First-principles data

formula  space group  case  method  result  measured
Ca2NiN2  C2/m  -  r2SCAN+rVV10  mean density of states in a window of roughly ±0.2 eV centred on EF 0.252 states/eV per atom  -
L12 Pd₃Ti  -  -  DFT (PBEsol)  mean density of states in a window of roughly ±0.2 eV centred on EF 0.569 states/eV per atom; avg. Fermi velocity vF 2.072 10⁵ m/s; polarization-averaged intraband plasma energy 2.626 eV; direction-averaged resistivity scaling figure of merit (ρ0λ) 31.71 10⁻¹⁶ Ω m²  -
ZnZr₃  I4/mmm  -  vdW-DF-C09  mean density of states in a window of roughly ±0.2 eV centred on EF 0.685 states/eV per atom; avg. Fermi velocity vF 3.390 10⁵ m/s  -
NiAs-type scandium monotelluride  P6₃/mmc  +2% biaxial strain in (11-20), no Poisson relaxation  hybrid DFT (HSE06)  mean density of states in a window of roughly ±0.2 eV centred on EF 0.542 states/eV per atom; avg. Fermi velocity vF 4.566 10⁵ m/s; E_strain 10.40 meV per atom; ⟨σ∥⟩ (tension positive) 3.110 GPa  -
CMo₂Si₂Y  P4/mmm  -  DFT (r2SCAN)  mean density of states in a window of roughly ±0.2 eV centred on EF 0.470 states/eV per atom; polarization-averaged intraband plasma energy 4.031 eV; ab-plane unscreened plasma frequency 4.074 eV; ωp ∥ c 3.943 eV; direction-averaged resistivity scaling figure of merit (ρ0λ) 14.46 10⁻¹⁶ Ω m²; basal-plane ρλ 14.22 10⁻¹⁶ Ω m²  -
L12 Fe₃Ga  -  +4.5% shear, axes [001] and [110]  DFT-LDA  mean density of states in a window of roughly ±0.2 eV centred on EF 0.479 states/eV per atom; avg. Fermi velocity vF 2.887 10⁵ m/s; spin polarisation of the electronic states near the Fermi level -27.48 %; largest local magnetic moment (spin contribution) 2.355 μ_B; E_strain 10.26 meV per atom; shear stress τ 6.394 GPa  unstrained Fe3Ga (Fm-3m): ordered moment = 1.5 μB (for Fe, 298 K, site A)
MoS₃SeTi  P3m1  ε_[11-20] = +2.25%, uniaxial  BEEF-vdW  mean density of states in a window of roughly ±0.2 eV centred on EF 0.382 states/eV per atom; E_strain 4.070 meV per atom; tension-positive uniaxial stress 2.874 GPa  -
NbSSe₃W  P3m1  under 2 GPa pressure  r2SCAN+D3(BJ)  mean density of states in a window of roughly ±0.2 eV centred on EF 0.441 states/eV per atom  -
Mo₂PtRh  I4/mmm  -  r2SCAN+rVV10  mean density of states in a window of roughly ±0.2 eV centred on EF 0.667 states/eV per atom; avg. Fermi velocity vF 5.252 10⁵ m/s  -
AgLiPtSb  F-43m  cell parameters taken from PtPdAgSb  hybrid DFT (HSE06)  mean density of states in a window of roughly ±0.2 eV centred on EF 0.241 states/eV per atom; avg. Fermi velocity vF 10.24 10⁵ m/s  -
Cu₂LaMgZn₂  P-3m1  cell parameters taken from MgLaAu₂Zn₂  DFT (r2SCAN)  mean density of states in a window of roughly ±0.2 eV centred on EF 0.678 states/eV per atom  -
Hf₂NZn  R-3m  -  HSE12s  mean density of states in a window of roughly ±0.2 eV centred on EF 0.297 states/eV per atom; avg. Fermi velocity vF 5.939 10⁵ m/s  -
AgAu₂Mg₃  P4/mmm  cell parameters taken from Mg₃Ir₂Ag  PBEsol+SOC  mean density of states in a window of roughly ±0.2 eV centred on EF 0.257 states/eV per atom  -
AlGa₂InP₄  C2/m  cell parameters taken from InGa₂AlAs₄  DFT (PBEsol)  mean density of states in a window of roughly ±0.2 eV centred on EF 0.396 states/eV per atom  -
Zr6WPt  I4/mmm  at 3 GPa  r2SCAN+SOC  mean density of states in a window of roughly ±0.2 eV centred on EF 0.988 states/eV per atom  -
As₂Ga₃N  P3m1  under 6 GPa pressure  WC  mean density of states in a window of roughly ±0.2 eV centred on EF 0.091 states/eV per atom  -